Simulation summary

| crystal | symmetry | system | functional | remark | result |
|---|---|---|---|---|---|
| Ag2CuAsS4 | Pmn2_1, no. 31 | - | DFT (r2SCAN) | the crystal is unstable | −ΔE_rxn for O2 uptake 4.57 eV per molecule |
| KAs2Te | Pnma, no. 62 | - | r2SCAN+rVV10 | the crystal is unstable | −ΔE_rxn for O2 uptake 4.98 eV per molecule |
| Mo6ReMn | I4/mmm, no. 139 | species: O2 | DFT (r2SCAN) | - | −ΔE_rxn for O2 uptake 7.61 eV per molecule; gravimetric O2 uptake in the first step 2.0 % |
| RbPt2S3 | R-3m, no. 166 | - | r2SCAN+rVV10 | - | −ΔE_rxn for O2 uptake 4.79 eV per molecule; gravimetric O2 uptake in the first step 5.6 % |
| IrPS | Pca2_1, no. 29 | species: O2, start: crystal | DFT (r2SCAN) | - | −ΔE_rxn for O2 uptake 4.48 eV per molecule; gravimetric O2 uptake in the first step 15.7 % |
| tetragonal cesium azide | - | - | DFT (r2SCAN) | - | −ΔE_rxn for O2 uptake 3.68 eV per molecule; gravimetric O2 uptake in the first step 1.8 % |
| Se4S5 | C2, no. 5 | - | r2SCAN+rVV10 | the crystal is unstable | −ΔE_rxn for O2 uptake 3.27 eV per molecule |
| ZnGeN2 | P-4m2 | - | DFT (r2SCAN) | the crystal is unstable | −ΔE_rxn for O2 uptake 5.15 eV per molecule |
| Se2Br | Cm | species: O2 | r2SCAN+D4 | - | −ΔE_rxn for O2 uptake 2.22 eV per molecule; gravimetric O2 uptake in the first step 13.5 % |
| Mg2Ni6BH | Fm-3m | species: O2 | DFT (r2SCAN) | - | −ΔE_rxn for O2 uptake 10.78 eV per molecule; gravimetric O2 uptake in the first step 3.9 % |
| DyPd2Si | Pnma, no. 62 | - | DFT (r2SCAN) | - | −ΔE_rxn for O2 uptake 10.79 eV per molecule; gravimetric O2 uptake in the first step 1.0 % |
| Rb3AsSe4 | I-43m, no. 217 | - | r2SCAN+rVV10 | the crystal is unstable | −ΔE_rxn for O2 uptake 4.00 eV per molecule |